- BaLaPd₂As₂ [No. 164]: r2SCAN meta-GGA (remark: doubtful) ωp ∥ c 0.541 eV, out-of-plane (c-axis) ρλ product 1058 10⁻¹⁶ Ω m²
- Cs₃Sc₂AlSb₃H₃ [No. 146]: PET-MAD-S 1.6+D3(BJ) (machine-learned potential) elastic tensor component C44 14.37 GPa, ν (Hill average) 0.259, polycrystalline P-wave velocity 3.332 km s⁻¹, aggregate shear-wave velocity VS 1.901 km s⁻¹, Debye characteristic temperature from elastic data 200.4 K
- Ta₂NbOs₃Rh₆ [No. 12]: RPA@r2SCAN enthalpy of mixing ΔH_mix from the P4/mmm end members TaOsRh₂ and NbOsRh₂ -22.12 meV atom⁻¹
- Sn2Si3 [Imm2], at 6 GPa: HISS atomic volume 23.5 Å³ per atom
- SrCuYSe3 [P21/m]: r2SCAN meta-GGA electron effective mass 0.51 m_0
- T′-phase lanthanum cuprate: HSE06 hybrid DFT calculated band gap 0.00 eV
- ScCo₄Au [No. 216]: HSE06 hybrid DFT enthalpy of formation -0.34 eV per atom
- Ti₅Ni₃ [No. 123]: r2SCAN+rVV10 atomic volume 14.1 Å³ per atom
- MgCdZn₃Se₅ [No. 160]: DFT-LDA enthalpy of formation -0.73 eV per atom
- K₂ThSnSeS₃ [No. 6]: DFT (PBEsol) electron effective mass 0.80 m_0
- LuPb [No. 63], in the unit cell of ScPb: r2SCAN meta-GGA mean nearest-neighbour (NN) spacing 2.969 Å, average Lu-site bond length (9 nearest neighbors) 3.204 Å
- Sc₄PAs₃ [No. 65]: optB88-vdW D(E) averaged from about 0.2 eV below to about 0.2 eV above EF 0.130 states/eV per atom
- Ta₂MoVC₄ [No. 25]: DFT (PBEsol) incompressibility 317 GPa
- B19 WIr: HSE06 hybrid DFT D(E) averaged from about 0.2 eV below to about 0.2 eV above EF 0.488 states/eV per atom, average Fermi velocity 6.473 10⁵ m/s
- ScAlN2 [C2/m]: DFT (PBEsol) lowest zone-centre optic mode frequency (negative when imaginary) 217.6 cm-1, mean κ_lat (T = 300 K) 12.77 W m⁻¹ K⁻¹, lattice thermal conductivity (κxx + κyy + κzz)/3 at 300 K with one isotope per element 12.77 W m⁻¹ K⁻¹
- Cs2RbKH4 [Cmmm]: PET-OMat-S (machine-learned potential) shear modulus (VRH average) 7.90 GPa, Young's modulus (Voigt–Reuss–Hill average) 19.20 GPa, maximum phonon frequency at Γ (simulation cell) 741.8 cm-1, enthalpy of mixing ΔH_mix from the Cmmm end members Rb₃KH₄ and Cs₃KH₄ 10.79 meV atom⁻¹, ν (Hill average) 0.215, polycrystalline P-wave velocity 2.814 km s⁻¹
- YCo₄Ga [No. 216]: r2SCAN meta-GGA atomic volume 14.0 Å³ per atom
- Ta₃In [No. 123]: HISS atomic volume 18.6 Å³ per atom
- GaB₃As₃Sb [No. 8]: r2SCAN meta-GGA D(E) averaged from about 0.2 eV below to about 0.2 eV above EF 0.079 states/eV per atom
- Cs₃Au₂Br [No. 71], at p = 1 GPa: DFT-LDA atomic volume 39.6 Å³ per atom
- Y₃Zn [No. 123]: LDA (VWN) D(E) averaged from about 0.2 eV below to about 0.2 eV above EF 1.347 states/eV per atom, average Fermi velocity 2.283 10⁵ m/s
- Mg₂ZnO₃ [No. 139], -2.4% uniaxial strain parallel to [110]: r2SCAN meta-GGA atomic volume 9.3 Å³ per atom
- VRh [Cmmm], +3% biaxial strain in the (100) plane: r2SCAN meta-GGA D(E) averaged from about 0.2 eV below to about 0.2 eV above EF 0.517 states/eV per atom, average Fermi velocity 3.136 10⁵ m/s, E(ε) − E(0) 26.32 meV atom⁻¹, mean in-plane stress (negative in compression) 10.24 GPa
- manganese telluride (MnTe) [No. 136]: r2SCAN meta-GGA (remark: not the ground state) net spin moment 2.50 μB per atom